LAK on r²SCAN geometries run on InGaZnO4 in a low-density amorphous state at 4.75 g/cm³, In atom (bonded to 6 O; 2.53 Å from the defect) at interstitial H (charge +1; as a hydroxyl; nearest metals In at 2.5 Å, In at 2.6 Å, In at 2.7 Å, Zn at 2.9 Å and Ga at 3.2 Å) (remark: such values missed their lab check, which had only other elements; a learned potential made the glass) finished: ¹¹⁵In quadrupolar coupling constant C_Q = 236 MHz